Computed values

Formula; Symmetry; Method; mL(Rh) with spins along the c direction [μB]; Rh orbital moment for magnetization along [110] [μB]
AlGaRh4Fe2; P4/mmm; r2SCAN + SOC; 0.032; 0.033